| formula | space group | system | functional | γ_surf [J/m^2] |
|---|---|---|---|---|
| Sc6In2N | Fm-3m | (111) surface, 10.3 Å film | PET-MAD-S 1.6 (machine-learned potential) | 1.31 |
| (010) monoclinic Zn₆AuPt₂ surface | C2/m | thickness t = 5.7 Å | DFT-r2SCAN | 1.36 |